Computed values

| formula | space group | method | volume [Å³/atom] |
|---|---|---|---|
| WCu | R-3m | SevenNet-l3i5 (machine-learned potential) | 14.5 |